With r2SCAN meta-GGA, we obtain for an O atom (bonded to 1 Ga and 3 Zn at 1.90 to 2.30 Å) (the higher in coupling of 2 such) in amorphous Ga-Zn-O with Ga:Zn = 1:2 (defect-free, melt-quenched sample 5) (remark: such values missed their lab check; a learned potential made the glass) a ¹⁷O NMR quadrupolar coupling parameter C_Q of 4.88 MHz and a ηQ of 0.22.
Calculations on Ag at an interstitial site in baddeleyite-type HfO2 (charge +2, spin 1/2, about Ci symmetry, nucleus: Hf with 7 O at 2.02 to 2.31 Å, 3.31 Å from the atom with the most spin, mean of 2 alike) with HSE06 hybrid DFT (remark: hardly checked against measurements for such a metal; the isotropic part lacks core polarization) yield a ¹⁷⁷Hf principal hyperfine coupling constant (smallest in magnitude) of -3.66 MHz, an intermediate-magnitude principal value of the ¹⁷⁷Hf hyperfine tensor of -3.83 MHz and a ¹⁷⁷Hf A-tensor eigenvalue of largest magnitude of -4.14 MHz.